DFT results

bare Ru(0001) versus methylated amorphous SiO2 (a model of SiOCH), with 2.8 Si-CH3 and 1.4 OH per nm², initial uptake of RuO4 after the inhibitor benzotriazole (100 Pa; a layer with a one-molecule gap in each cell wherever it stays), precursor partial pressure 10 Pa | transition-state theory on rev-vdW-DF2//r2SCAN+rVV10 (no better than guessing on published processes) (remark: this method missed its lab check on sticking probabilities; first steps on ideal surfaces, not a film's selectivity; one patch of a glass that a learned potential made; the slab may have a lower form; this approach missed its lab check on selectivity; uptake on Ru(0001) may be too high; uptake on SiOCH may be too low) | log10 of the uptake rate on Ru(0001) over that on SiOCH (150 °C): 13.8 | log10 of the uptake rate on Ru(0001) over that on SiOCH (250 °C): 11.9 | log10 of the uptake rate on Ru(0001) over that on SiOCH (350 °C): 10.6